Computed values

1. Na_i in amorphous Ti35Al15N50, relaxed from the largest voids, mean over sites: DFT (r2SCAN) (remark: a learned potential made the glass) QTAIM charge of Na at the saddle point of the hop with the smallest migration barrier 0.81 e, volume enclosed by the zero-flux surfaces around Na at the lowest-barrier hop's saddle point 7.4 Å3, magnetic moment on Na at the transition state for the lowest-energy-barrier hop 0 Bohr magnetons, dNN(Na) at the saddle point of the lowest-barrier hop 2.17 angstrom
2. hafnium diboride (space group P6/mmm, No. 191), Na on the Hf site (NaHf): DFT (r2SCAN) Bader charge on Na 0.79 e, local magnetic moment on Na 0 Bohr magnetons, relaxation volume 0.9 Å3, nearest Na–B separation 2.51 angstrom, nearest Na–Hf separation 3.12 angstrom
3. tantalum carbide (space group Fm-3m, No. 225), Na at an interstitial site (Na_i): DFT (r2SCAN) Bader charge on Na 0.68 e, local magnetic moment on Na 0 Bohr magnetons, relaxation volume 17.9 Å3, nearest Na–C separation 2.06 angstrom, nearest Na–Ta separation 2.30 angstrom
4. tantalum nitride (space group P-6m2, No. 187), Na diffusing interstitially: DFT (r2SCAN) QTAIM (Bader) net atomic charge of Na at the saddle point 0.74 e, transition-state sodium magnetic moment 0 Bohr magnetons, saddle-point relaxation volume 15.1 Å3, minimum Na-Ta distance at the transition state 2.08 angstrom, minimum Na-N distance at the transition state 2.23 angstrom
5. Na-for-Ta substitution in amorphous Ir45Ta55, mean over sites: DFT (r2SCAN) (remark: a learned potential made the glass) Bader charge of Na 0.72 e, atomic volume of Na from Bader analysis 6.3 Å3, magnetic moment of Na 0 Bohr magnetons, nearest-neighbor distance of Na 2.62 angstrom